Computed values

Task: estimate the r2SCAN+rVV10 result for wurtzite AlN with In on 8.33% of the cation sites (stress-free, one quasi-random Al44In4N48 cell, single domain) (remark: not checked against measurements).
Answer: elastic constant C11 386 GPa, elastic constant C12 138 GPa, elastic constant C13 107 GPa, elastic constant C33 372 GPa and elastic constant C44 113 GPa

Q: What does DFT-PBEsol give for wurtzite Al₀.₆₇Sc₀.₃₃N alloyed with In at 4.17% of the cation sites (σ = 0, monodomain, single SQS configuration, Al₃₀Sc₁₆In₂N₄₈) (remark: not checked against measurements)?
A: The elastic constant C11 is 289 GPa, the elastic constant C12 is 147 GPa, the elastic constant C13 is 131 GPa, the elastic constant C33 is 185 GPa and the elastic constant C44 is 93 GPa.

Task: estimate the DFT-HSE06 result for wurtzite GaN alloyed with Er at 50% of the cation sites (σ = 0, monodomain, single SQS configuration, Ga₂₄Er₂₄N₄₈) (remark: not checked against measurements).
Answer: elastic constant C11 203 GPa, elastic constant C12 120 GPa, elastic constant C13 114 GPa, elastic constant C33 165 GPa and elastic constant C44 70 GPa

Q: What does DFT-PBEsol give for Pca2₁ Hf₀.₅Zr₀.₅O₂ with 6.25% Sc on cation sites and 3.12% F on anion sites (mechanically free, single Hf₁₅Zr₁₅Sc₂O₆₂F₂ SQS, monodomain, long axis as 1, polarization as 3, sign of P taken from the fluorite reference) (remark: not checked against measurements)?
A: The elastic constant C11 is 372 GPa, the elastic constant C22 is 378 GPa, the elastic constant C33 is 373 GPa, the elastic constant C23 is 127 GPa, the elastic constant C13 is 112 GPa and the elastic constant C12 is 145 GPa.

Q: What does DFT (LDA) give for wz-GaN with Zr and compensating vacancies on 18.8% and 6.25% of the cation lattice sites, respectively (σ = 0, monodomain, single SQS configuration, Ga₃₆Zr₉N₄₈) (remark: not checked against measurements)?
A: The elastic constant C11 is 267 GPa, the elastic constant C12 is 126 GPa, the elastic constant C13 is 101 GPa, the elastic constant C33 is 292 GPa and the elastic constant C44 is 70 GPa.

Q: What does DFT-PBEsol give for gadolinium- and titanium-doped Pca2_1 ZrO₂ with the two dopants on 6.25% and 3.12% of the cation sites respectively and 1.56% of the O sites vacant for charge compensation (mechanically free, single Zr₂₉Gd₂TiO₆₃ SQS, monodomain, long axis as 1, polarization as 3, sign of P taken from the fluorite reference) (remark: not checked against measurements)?
A: The elastic constant C11 is 335 GPa, the elastic constant C22 is 361 GPa, the elastic constant C33 is 361 GPa, the elastic constant C23 is 126 GPa, the elastic constant C13 is 111 GPa and the elastic constant C12 is 138 GPa.

Q: What does DFT-HSE06 give for wurtzite Al₀.₆₇Sc₀.₃₃N alloyed with In at 12.5% of the cation sites (σ = 0, monodomain, single SQS configuration, Al₂₆Sc₁₆In₆N₄₈) (remark: not checked against measurements)?
A: The elastic constant C11 is 294 GPa, the elastic constant C12 is 143 GPa, the elastic constant C13 is 127 GPa, the elastic constant C33 is 210 GPa and the elastic constant C44 is 94 GPa.

Q: What does DFT-r2SCAN give for wurtzite AlN alloyed with Sc at 27.1% of the cation sites ((0001) monodomain film, in-plane biaxial strain +1%, a single quasi-random Al₃₅Sc₁₃N₄₈ configuration) (remark: not checked against measurements)?
A: The elastic constant C11 is 316 GPa, the elastic constant C12 is 137 GPa, the elastic constant C13 is 127 GPa, the elastic constant C33 is 219 GPa and the elastic constant C44 is 111 GPa.